{"formula": "Si: silicon with 2 C, 1 Ge and 1 H added, and 1 Si removed, in charge state −1, structure 1e8a7c", "xc": "r²SCAN", "relative energy (starting structure = 0) [eV]": -1.03}
{"formula": "cubic Na2WO4", "case": "start: r²SCAN", "xc": "GW (G₀W₀@r²SCAN)", "theoretical electronic band gap [eV]": 7.9}
{"formula": "Ce2Os2I", "sg": "P-6m2", "xc": "r²SCAN", "formation energy per atom [eV/atom]": -0.6}
{"formula": "CaBiO2Br", "sg": "I4mm", "xc": "r²SCAN+rVV10", "stabilisation energy of the self-trapped hole relative to the delocalised hole [eV]": 0.41, "depth of the hole polaron level [eV]": 1.34}
{"formula": "ZnTe doped to 10^19 cm⁻³ with lithium and grown at 900 °C with the anion chemical potential a fraction 1 of the way from the anion-poor to the anion-rich limit", "xc": "VASP (PBEsol)", "remark": "in holes, at the solubility limit", "log10 of the maximum achievable doping in cm⁻³": 20.38}
{"formula": "MgAlCH", "sg": "P3m1", "xc": "r²SCAN", "net spin moment [μ_B/atom]": 0.0}
{"formula": "TiTeSe", "sg": "P3m1", "xc": "rev-vdW-DF2", "crystal density [g/cm^3]": 5.69, "decomposition energy (negative if stable) [meV per atom]": 11, "DOS at the Fermi level [per eV per atom]": 0.46, "lab value": "TiTeSe (CdI2 type, P-3m1): density = 5.79 g/cm³ (X-ray diffraction)"}
{"formula": "Ba2H3I", "sg": "P-3m1", "xc": "r²SCAN", "formation energy per atom [eV/atom]": -1.1}